Simulation summary

Q: What does r²SCAN ΔSCF give for the O atom (of those within 4 Å) whose 1s level changes most at an O vacancy holding one H (charge +1) in amorphous InGaZnO_x (In/Ga/Zn molar ratio 2/1/2) (remark: not checked against measurements; a learned potential made the glass; some sites include a lasting rearrangement of the glass)?
A: The O 1s XPS BE shift variability between sites (1 SD, n = 21) is 0.34 eV.

Task: estimate the LAK ΔSCF on r²SCAN geometries result for the O atom (of those within 4 Å) whose 1s level changes most at an O vacancy holding one H (charge +1) in amorphous InGaZnO_x (In/Ga/Zn molar ratio 1/4/1) (remark: not checked against measurements; a learned potential made the glass; some sites include a lasting rearrangement of the glass).
Answer: O 1s XPS BE shift variability between sites (1 SD, n = 24) 0.48 eV

Task: estimate the LAK ΔSCF on r²SCAN geometries result for a hydroxyl's O at interstitial H (charge -1; with two electrons trapped on metals) in amorphous In-Ga-Zn oxide (In:Ga:Zn = 1:2:1) (remark: a learned potential made the glass; some sites may ionize in a larger cell; most sites include a lasting rearrangement of the glass; most sites are probably less stable than at charge +1).
Answer: O 1s XPS BE shift variability between sites (1 SD, n = 33) 0.59 eV

Q: What does r²SCAN ΔSCF give for the O atom (of those within 4 Å) whose 1s level changes most at an O vacancy holding one H (charge +1) in amorphous InGaZnO_x (In/Ga/Zn molar ratio 1/1/4) (remark: not checked against measurements; a learned potential made the glass; some sites include a lasting rearrangement of the glass)?
A: The O 1s XPS BE shift variability between sites (1 SD, n = 18) is 0.42 eV.

Q: What does r²SCAN ΔSCF give for a hydroxyl's O at interstitial H (charge +1) in amorphous InGaZnO4 (remark: a learned potential made the glass; some sites aren't minima in HSE06; some sites include a lasting rearrangement of the glass)?
A: The O 1s XPS BE shift variability between sites (1 SD, n = 66) is 0.44 eV.

Task: estimate the HSE06 ΔSCF on r²SCAN geometries result for the O atom (of those within 4 Å) whose 1s level changes most at interstitial H (charge -1) in amorphous InGaZnO_x (In/Ga/Zn molar ratio 10/1/1) (remark: not checked against measurements; a learned potential made the glass; some sites aren't minima in HSE06; some sites include a lasting rearrangement of the glass; most sites probably have a lower form).
Answer: O 1s XPS BE shift variability between sites (1 SD, n = 28) 0.44 eV